First-principles data

[DFT-r2SCAN] monoclinic BiScO₄ in #13: calculated derivative of the energy gap with respect to ln V = -5.38 eV, hydrostatic pressure coefficient of E_g = 35.8 meV per GPa, calculated dE_g^dir/d ln V = -5.00 eV
[vdW-DF3-opt2] tetradymite (Bi₂Te₂S) in #166: ρ_calc = 7.42 g cm⁻³, energy relative to competing phases = -13 meV atom⁻¹ [expt.: density 7.3 g/cm³ (tetradymite, natural mineral)]
[r²SCAN+rVV10] tetragonal ZrTi₄Be₅ in #123: bulk modulus = 127 GPa
[r²SCAN+rVV10] triclinic SrWN₃ in #1: formation energy per atom = -0.88 eV per atom
[r²SCAN+rVV10] orthorhombic Sc₄CS₂ in #65: magnetization M = 0.00 Bohr magnetons per atom
[DFT-r2SCAN] monoclinic CaLaFeVO₆ in #7: ρ_calc = 5.53 g cm⁻³, energy relative to competing phases = 30 meV atom⁻¹, atomisation energy per atom = 6.13 eV per atom, D(E_F) = 0.20 per eV per atom
[r²SCAN, for its lowest face] Zr5N6 in C2/m: specific surface energy = 1.30 J/m^2, work function = 2.60 eV
[DFT-r2SCAN] orthorhombic Bi₂TiO₅(010) surface in #36: surface energy γ = 0.67 J/m^2
[DFT-HSE06] half-Heusler TiPtSn: calculated direct gap E_g^dir = 2.18 eV
[r²SCAN+rVV10] orthorhombic BaHgGeTe₄(311) surface in #40: surface energy γ = 0.39 J/m^2
[DFT-r2SCAN] Rh4Ga3Si in R3: ρ_calc = 9.78 g cm⁻³, energy relative to competing phases = 52 meV atom⁻¹, atomisation energy per atom = 5.07 eV per atom, D(E_F) = 0.52 per eV per atom
[DFT-r2SCAN] orthorhombic LaMnO₃ in #62: highest magnetic moment on any atom = 3.39 μB, magnetic polarization J = 0.78 T, magnitude of the spin polarization at the Fermi level = 100 %, energy advantage of parallel spin alignment over the best alternative arrangement = 30 meV per magnetic atom [expt.: ordered moment 3.7 μB (for Mn)]
[DD-r²SCANH with spin-orbit coupling] Ba2LaBiO6 in C2/m: E_g^dir − E_g (DD-r2SCANH) = 0.34 eV
[DFT-r2SCAN] KGaGe in P63/mmc: ρ_calc = 3.60 g cm⁻³, energy relative to competing phases = -43 meV atom⁻¹, atomisation energy per atom = 2.81 eV per atom
[DFT-r2SCAN] LaAlSi in I41md: formation energy per atom = -0.74 eV per atom
[DFT-r2SCAN] tetragonal Ta₄CoBe(201) surface in #124, ISPIN = 1: workfunction = 4.13 eV
[DFT-r2SCAN] cubic Ti₃Zn₃N(311) surface in #227: surface energy γ = 2.09 J/m^2
[a hydrogen-like model (on r²SCAN's band mass)] hexagonal MgTa₂N₃ in #193, F in an interstitial position (remark: a hydrogen-like estimate): donor ionisation energy (E_C − E_D) = 0.00 eV, depth of the defect's deepest level from the nearer band edge = 0.00 eV
[DFT-r2SCAN] orthorhombic TiNb₁₂Sn₃ in #47: magnetization M = 0.00 Bohr magnetons per atom
[DFT-r2SCAN] orthorhombic Ho₂Pd₂Pb in #65: modulus of elasticity in shear = 28 GPa, E = 76 GPa
[r²SCAN+rVV10] trigonal Zn₄MnS₅ in #156: highest magnetic moment on any atom = 4.08 μB, magnetic polarization J = 0.00 T, energy advantage of parallel spin alignment over the best alternative arrangement = -146 meV per magnetic atom
[DFT-r2SCAN] orthorhombic Y₄Sb₃Se in #65: formation energy per atom = -1.56 eV per atom
[r²SCAN+rVV10] trigonal Y₂OBr₂ in #164: modulus of elasticity in shear = 24 GPa, E = 61 GPa
[DFT-HSE06] Sr2MgTi3O9 in P4/mmm: calculated direct gap E_g^dir = 3.80 eV, calculated E_g^SOC = 3.37 eV
[DFT-r2SCAN] orthorhombic BaPd₃Ag₂(130) surface in #65: workfunction = 3.67 eV
[r²SCAN+rVV10] rhombohedral As₄Se₃ in #166: magnetization M = 0.00 Bohr magnetons per atom
[DFT-r2SCAN] hexagonal CoNiAs in #189: formation energy per atom = -0.14 eV per atom
[r²SCAN+rVV10] AgSbTe in Pnma: ρ_calc = 6.07 g cm⁻³, energy relative to competing phases = 64 meV atom⁻¹, atomisation energy per atom = 2.84 eV per atom, D(E_F) = 0.08 per eV per atom
[r²SCAN+rVV10] tetragonal CsPb₂Cl₅: self-trapping energy E_ST for electrons = 0.71 eV, energy of the self-trapped electron level below the conduction band edge = 2.18 eV
[DFT-PBEsol] monoclinic Ru₅Rh in #8: cell volume per atom = 13.3 Å3/atom
[r²SCAN+rVV10] Y3Zr2N4 in P-3m1: magnetization M = 0.00 Bohr magnetons per atom
[HSEsol] tetragonal HgCdTe₂ in #115: formation energy per atom = -0.40 eV per atom